| Compound | Space group | System | Method | Remark | Work-function shift Δφ with respect to the clean surface [eV] |
|---|---|---|---|---|---|
| ruthenium (Ru) | P63/mmc | Co impurity on the (0001) surface, Co substituting for a surface Ru atom at the foot of the close-packed A step (square microfacet), one per 8.1 Å of step, unreconstructed vicinal (01-19) surface, alternating A and B steps, mean terrace width 10.5 Å | DFT-PBEsol | converged only to about 0.04 eV | 0.00 |